[ωB97X-D3(BJ)] gaseous FeI2(CO)2⁻, quartet, anion of: dicarbonyldiiodoiron: Fe-I distance (center to ligand) = 2.593 Å, Fe-C distance (center to ligand) = 1.932 Å, C-Fe-C angle = 89 degrees, smallest C-Fe-I angle = 108 degrees, largest C-Fe-I angle = 109 degrees, I-Fe-I angle = 127 degrees
[ωB97X-D3(BJ)] gaseous FeI2(CO)4, name: tetracarbonyldiiodoiron: Fe-I distance (center to ligand) = 2.569 Å, Fe-C distance (center to ligand) = 1.859 Å, smallest C-Fe-C angle = 90 degrees, largest C-Fe-C angle = 180 degrees, C-Fe-I angle = 90 degrees, I-Fe-I angle = 180 degrees
[PBE0-D3(BJ)] gaseous FeI3: Fe-I distance (centre to ligand) = 2.462 Å, intrinsic atomic orbital charge on the central Fe = 1.24 e, Bader charge on the central Fe = 1.15 e